First-principles data

Au (gold) (R-3m, #166) / MACE-MPA-0 (machine-learned potential) (remark: without LO-TO splitting) / top optical phonon 114 cm-1
BAs (boron arsenide) (P6<sub>3</sub>/mmc, #194), +1% biaxial strain in the (0001) plane / r2SCAN+rVV10 / strain normal to the (0001) plane 0.035 %
WHfSiC (Pmmm, #47) / PET-OMAD-S (machine-learned potential) / energy of formation 0.29 eV/atom
VNb<sub>2</sub>TaO<sub>10</sub> (Pm, #6) / r²SCAN / calculated band gap 1.79 eV
Ge<sub>3</sub>Si (P-4m2, #115), +1.5% uniaxial strain along [100] / PET-OMat-S (machine-learned potential) / volume 23.1 Å³/atom
monoclinic HfO2 (P21/c), at 2.5 GPa / GGA-PBE / calculated band gap 3.95 eV; vs experiment: HfO2 (monoclinic, P21/c) at ambient pressure: band gap = 5.8 eV
Sn<sub>5</sub>SiGe<sub>6</sub> (P3m1, #156), +1% biaxial strain in the (11-20) plane / PET-OMat-S (machine-learned potential) / energy relative to the unstrained cell 1.685 meV/atom / mean in-plane stress, positive in tension 0.944 GPa
GaB<sub>2</sub>P<sub>3</sub> (I-4m2, #119) / PET-OMAD-S (machine-learned potential) / volume 14.0 Å³/atom
VTiO<sub>4</sub> (Cmmm, #65), +0.5% biaxial strain in the (010) plane / GGA-PBEsol / calculated band gap 0.00 eV
WS<sub>3</sub> (tungsten trisulphide) (Pm-3m, #221), -2.4% biaxial strain in the (111) plane / PET-OMAD-S (machine-learned potential) / volume 24.6 Å³/atom
Sn3Si (P3m1), -3% biaxial strain in the (0001) plane / PBE+D3(BJ) / volume 30.1 Å³/atom
AlGa<sub>2</sub>ScN<sub>4</sub> (P-42m, #111), at 12 GPa / HSE / calculated smallest direct gap 4.682 eV